r2SCAN on r2SCAN+rVV10 geometries predicts that a surface O atom (bonded to H and Si, and to Hf of the adsorbate; level with the adsorbate-free surface's top heavy atom) beside the adsorbed product of the step O-HfI3* + H2S → O-HfI2(SH)* + HI (earlier: HfI4 binds at O-H and loses I as HI) on OH-terminated α-cristobalite SiO₂(101) bearing 4.9 single Si–OH groups per square nanometer (θ = 0.61 nm⁻²) (remark: the product may have lower forms) has a ground-state q_Bader(O) of -1.50 e and a final-state Bader charge of O, including the core-hole charge of -1.06 e.

r2SCAN predicts that O in an interstitial position in tetragonal Al₃Ti (space group No. 139) (most favorable position, O surrounded by 3 Al and 2 Ti atoms) has a QTAIM atomic charge q(O) of -1.78 e and a QTAIM atomic basin volume of O of 11.6 Å^3.

r2SCAN on r2SCAN+rVV10 geometries predicts that an O atom (in C5CrO5; bonded to C, and to Ru of the surface; one of 2 alike) of reacted Cr(CO)6 (split into C5CrO5 (on Al and Ru) and CO (on Al and Ru)) on clean (110) surface of RuAl (θ = 1.00 nm⁻²) (remark: other products may be lower) has a ground-state q_Bader(O) of -1.10 e, a final-state Bader charge of O, including the core-hole charge of -0.74 e and a ΔN_Bader of the adsorbate (core-hole state minus ground state, overestimates charge transfer) of 0.88.

r2SCAN on r2SCAN+rVV10 geometries gives an O atom (bonded to H and C) of gaseous 1-methoxy-2-methyl-2-propanol (Hmmp) (gas phase, single molecule) a ground-state q_Bader(O) of -1.15 e and a final-state Bader charge of O, including the core-hole charge of -0.78 e.

r2SCAN on r2SCAN+rVV10 geometries gives a surface O atom (bonded to 2 Al, and to Al of the adsorbate; accepting an H bond from O; level with the adsorbate-free surface's top heavy atom) beside the adsorbed product of the step O-AlMe2* + O3 → O-AlMe(CH2-OOOH)* (earlier: AlMe3 monomer binds at O-H and loses Me as CH4) on surface-hydroxylated (0001) α-Al₂O₃ (areal density of bridging OH = 15.3 nm⁻²) (θ = 0.73 nm⁻²) (remark: the product may have lower forms) a ground-state q_Bader(O) of -1.64 e and a final-state Bader charge of O, including the core-hole charge of -0.93 e.

r2SCAN on r2SCAN+rVV10 geometries gives a surface O atom (bonded to Ru, and to Si of the adsorbate; 0.9 Å above the adsorbate-free surface's top heavy atom) beside reacted SiI4 (split into ISi (on O and Ru) and 3 × I (on Ru)) on (2×2)-O/Ru(0001) (0.25 ML, hcp hollow) (θ = 0.99 nm⁻²) (remark: other products may be lower) a ground-state q_Bader(O) of -1.33 e and a final-state Bader charge of O, including the core-hole charge of -0.86 e.

r2SCAN predicts that C on O's site next to interstitial Ga in β-Ga2O3 (space group C2/m) (charge +1, on the Ga site with 4 O at 1.84 to 1.87 Å and the O site with 3 Ga at 1.84 to 1.94 Å) has an O Bader charge (one atom, 3.3 Å from the defect center) of -1.30 e, a Ga Bader charge (one atom, 3.6 Å from the defect center) of 1.90 e, an O Bader charge (one atom, 3.8 Å from the defect center) of -1.31 e, a Ga Bader charge (one atom, 3.8 Å from the defect center) of 1.94 e, a Ga Bader charge (one atom, 3.9 Å from the defect center) of 1.99 e and a ⟨q_Bader⟩ over 2 O atoms at 4.6 Å from the defect centre of -1.30 e.

r2SCAN predicts that Cl on O's site in monoclinic ZrO2 (space group P21/c) (charge -1, on the O site with 3 Zr at 2.05 to 2.16 Å) has a ⟨q_Bader⟩ over 2 O atoms at 2.8 Å from the defect centre of -1.34 e, an O Bader charge (one atom, 2.9 Å from the defect center) of -1.36 e, a net Bader charge of one oxygen atom located 3.0 Å from the center of the defect, for the lower-valued of 2 kinds of site there of -1.36 e, a net Bader charge of one oxygen atom located 3.0 Å from the center of the defect, for the higher-valued of 2 kinds of site there of -1.30 e, an O Bader charge (one atom, 3.1 Å from the defect center) of -1.36 e and a Zr Bader charge (one atom, 3.2 Å from the defect center) of 2.64 e.

r2SCAN gives substitutional Br on the O site in monoclinic HfO₂ (q = +1, 3-fold coordinated O site, host O–Hf bond lengths 2.04–2.14 Å) a ⟨q_Bader⟩ over 3 O atoms at 2.9 Å from the defect centre of -1.33 e, a net Bader charge of one oxygen atom located 3.0 Å from the center of the defect, for the lower-valued of 2 kinds of site there of -1.36 e, a net Bader charge of one oxygen atom located 3.0 Å from the center of the defect, for the higher-valued of 2 kinds of site there of -1.30 e, a Hf Bader charge (one atom, 3.1 Å from the defect center) of 2.65 e, an O Bader charge (one atom, 3.2 Å from the defect center) of -1.30 e and a Hf Bader charge (one atom, 3.3 Å from the defect center) of 2.65 e.

r2SCAN on r2SCAN+rVV10 geometries gives an O atom (bonded to Ta of the surface) of reacted O3 (split into 3 × O (on Ta)) on clean, distorted cubic TaN(100) surface (θ = 0.65 nm⁻²) (remark: the thin slab distorts; the surface is metastable, as it has a lower form; other products may be lower) a ground-state q_Bader(O) of -0.95 e, a final-state Bader charge of O, including the core-hole charge of -0.62 e and a ΔN_Bader of the adsorbate (core-hole state minus ground state, overestimates charge transfer) of 0.70.

r2SCAN predicts that the vacancy–H complex (V(Ga)–Hᵢ) in monoclinic ZnGaInO₄ (space group No. 10) (Ga and Zn ordered in rows, charge -2, atom: O with 1 Ga at 1.81 Å and 2 Zn at 1.90 to 2.02 Å, 2.1 Å from the defect) has an O Bader charge q (ground state) of -1.27 e and a change in O Bader charge relative to the perfect crystal of 0.03 e.

r2SCAN gives Cd on Sn's site in rutile SnO2 (space group P42/mnm) (charge -2, atom: O with 2 Sn at 1.97 to 1.99 Å and 1 Cd at 2.24 Å, 2.2 Å from the defect) an O Bader charge q (ground state) of -1.28 e and a change in O Bader charge relative to the perfect crystal of 0.01 e.